First-principles data

Compound; Symmetry; System; Theory; Result
N1 O2 Sc1 Ti1; I2₁2₁2₁; -; r2SCAN+D3(BJ); direction-averaged hole mass m_h (harmonic mean) 0.868 m_0
Al1 B3 Ga2 N2 P4; Cm; -; EV93; direction-averaged hole mass m_h (harmonic mean) 0.384 m_0
Hf1 S10 Sn4; C2/m; -; r2SCAN+rVV10; "unit-cell parameter a 22.37 Å; unit cell dimension b 3.653 Å; lattice constant c 8.755 Å; density ρ 4.679 g cm⁻³; avg. NN distance r_NN 2.561 Å; interaxial angle β in the conventional cell 104.9 deg"
Ni2 Sn1 Zr2; Cmmm; +1.5% biaxial strain in the (010) plane, other dimensions held; SevenNet-l3i5 (machine-learned potential); "strain energy 4.880 meV per atom; mean in-plane normal stress in the tension-positive convention 2.866 GPa"